Simulation summary

NaAlS2 [P-3m1] / DFT-PBEsol / elastic constant C33: 117.6 GPa / elastic constant C44: 28.95 GPa / Poisson's ratio (Hill average): 0.241 / longitudinal speed of sound in a polycrystal: 6.612 km/s / transverse speed of sound in a polycrystal: 3.860 km/s / elastic Debye temperature: 487.8 K
Al3Ga2N5 [I-4m2] / DFT-PBEsol / elastic constant C33: 276.0 GPa / elastic constant C44: 167.6 GPa / Poisson's ratio (Hill average): 0.258 / Vickers hardness (empirical estimate): 17.14 GPa / longitudinal speed of sound in a polycrystal: 8.840 km/s / transverse speed of sound in a polycrystal: 5.049 km/s
Ca4SbS2Cl [I4/mmm] / DFT-HSE06 / elastic constant C33: 86.88 GPa / elastic constant C44: 24.94 GPa / Poisson's ratio (Hill average): 0.225 / longitudinal speed of sound in a polycrystal: 5.334 km/s / transverse speed of sound in a polycrystal: 3.177 km/s / elastic Debye temperature: 352.4 K
Ti3Fe2Pd [P4/mmm] / DFT-r2SCAN / elastic constant C33: 297.3 GPa / elastic constant C44: 68.46 GPa / Poisson's ratio (Hill average): 0.314 / longitudinal speed of sound in a polycrystal: 6.354 km/s / transverse speed of sound in a polycrystal: 3.306 km/s / elastic Debye temperature: 460.7 K
GaAl2Sb3 [P3m1] / DFT-PBEsol / elastic constant C33: 103.9 GPa / elastic constant C44: 26.27 GPa / Poisson's ratio (Hill average): 0.266 / Vickers hardness (empirical estimate): 4.481 GPa / longitudinal speed of sound in a polycrystal: 4.469 km/s / transverse speed of sound in a polycrystal: 2.525 km/s
CaBePH [P3m1] / DFT-HSE06 / elastic constant C33: 112.2 GPa / elastic constant C44: 60.52 GPa / Poisson's ratio (Hill average): 0.176 / longitudinal speed of sound in a polycrystal: 7.917 km/s / transverse speed of sound in a polycrystal: 4.966 km/s / elastic Debye temperature: 683.7 K
InSbSe2Te [P3m1] / r²SCAN+D3(BJ) / elastic constant C33: 43.49 GPa / elastic constant C44: 10.49 GPa / Poisson's ratio (Hill average): 0.296
ZnSnO3 [R32], at the lattice parameters of ZnPbO3 / DFT-PBEsol / elastic constant C33: 194.1 GPa / elastic constant C44: 32.92 GPa / Poisson's ratio (Hill average): 0.357 / longitudinal speed of sound in a polycrystal: 5.022 km/s / transverse speed of sound in a polycrystal: 2.369 km/s / elastic Debye temperature: 343.5 K
Zr3TiC2In2 [P3m1] / DFT-r2SCAN / elastic constant C33: 237.6 GPa / elastic constant C44: 81.76 GPa / Poisson's ratio (Hill average): 0.208 / longitudinal speed of sound in a polycrystal: 6.069 km/s / transverse speed of sound in a polycrystal: 3.683 km/s / elastic Debye temperature: 466.0 K
Ba2PdS [R-3m], at the lattice parameters of Ba2PdSe / DFT-HSE06 / elastic constant C33: 51.17 GPa / elastic constant C44: 18.36 GPa / Poisson's ratio (Hill average): 0.239 / longitudinal speed of sound in a polycrystal: 3.245 km/s / transverse speed of sound in a polycrystal: 1.900 km/s / elastic Debye temperature: 190.1 K
CaMgPF [P4/nmm] / rev-vdW-DF2 / elastic constant C33: 87.19 GPa / elastic constant C44: 21.91 GPa / Poisson's ratio (Hill average): 0.279 / longitudinal speed of sound in a polycrystal: 6.105 km/s / transverse speed of sound in a polycrystal: 3.382 km/s / elastic Debye temperature: 429.5 K
Ca2Ni3CuSiGe [P3m1] / DFT-r2SCAN / elastic constant C33: 117.0 GPa / elastic constant C44: 20.72 GPa / Poisson's ratio (Hill average): 0.274 / longitudinal speed of sound in a polycrystal: 5.295 km/s / transverse speed of sound in a polycrystal: 2.955 km/s / elastic Debye temperature: 378.4 K
Rb2Cd2PBi [P4mm] / DFT-r2SCAN / elastic constant C33: 32.91 GPa / elastic constant C44: 9.36 GPa / Poisson's ratio (Hill average): 0.263 / longitudinal speed of sound in a polycrystal: 2.735 km/s / transverse speed of sound in a polycrystal: 1.551 km/s / elastic Debye temperature: 161.9 K
Sc5HfLi4 [P4/mmm] / DFT-PBEsol / elastic constant C33: 35.09 GPa / elastic constant C44: 33.60 GPa / Poisson's ratio (Hill average): 0.300 / longitudinal speed of sound in a polycrystal: 4.228 km/s / transverse speed of sound in a polycrystal: 2.258 km/s / elastic Debye temperature: 272.6 K
GeBi2Sb2S7 [P-3m1] / rVV10 / elastic constant C33: 46.77 GPa / elastic constant C44: 22.64 GPa / Poisson's ratio (Hill average): 0.249
RuRhCo2Al4 [I4/mmm] / HSE12s / elastic constant C33: 415.5 GPa / elastic constant C44: 147.8 GPa / Poisson's ratio (Hill average): 0.218 / longitudinal speed of sound in a polycrystal: 7.467 km/s / transverse speed of sound in a polycrystal: 4.486 km/s / elastic Debye temperature: 644.6 K